Simulation summary

LDA on r2SCAN+rVV10 geometries run on unsupported (001) nanosheet comprising 6 cationic layers of orthorhombic Pca21-Hf0.5Zr0.5O2, polar axis c, Hf and Zr in alternate planes, with 1 × (O replaced by NH) on each face per 26 Å² cell, faces named by its polarization as cut (remark: not checked against measurements; the film left that phase as it relaxed, and what it became depends on the search) finished: excess energy normalised to surface area, averaged over both sides, taking the crystal and free NH3 and H2O at 0 K as zero = 2.382 J/m^2, relative energy (references: monoclinic P21/c bulk, free NH3 and free H2O, 0 K) = 699.2 meV per cation
r2SCAN+rVV10 run on unsupported (112) nanosheet comprising 7 cationic layers of t-HfO2 (P42/nmc), indexed on a 3.6 × 3.6 × 5.2 Å cell, bare (remark: not checked against measurements; the film left that phase as it relaxed, and what it became depends on the search) finished: slab energy in excess of the bulk crystal divided by the total area of both surfaces = 1.971 J/m^2, relative energy with the bulk monoclinic (P21/c) phase set to zero = 766.8 meV per cation, absolute difference in E_vac between the top and bottom surfaces = 0.17 eV
r2SCAN on r2SCAN+rVV10 geometries run on free-standing (100) slab of cubic (Fm-3m) ZrO2 with 4 cation layers, bare (remark: not checked against measurements; the film left that phase as it relaxed, and what it became depends on the search) finished: slab energy in excess of the bulk crystal divided by the total area of both surfaces = 1.149 J/m^2, relative energy with the bulk monoclinic (P21/c) phase set to zero = 630.3 meV per cation, absolute difference in E_vac between the top and bottom surfaces = 0.00 eV
r2SCAN on r2SCAN+rVV10 geometries run on (001)-cut slab of alpha-PbO2-type TiO2 (Pbcn) with 2 cationic layers and vacuum on both sides, indexed on a 4.5 × 5.5 × 4.9 Å cell, bare (remark: not checked against measurements; the film left that phase as it relaxed, and what it became depends on the search) finished: slab energy in excess of the bulk crystal divided by the total area of both surfaces = 1.130 J/m^2, absolute difference in E_vac between the top and bottom surfaces = 0.00 eV